Calculated properties

TiAl in R-3m by r2SCAN meta-GGA → volume 17 Å³ per atom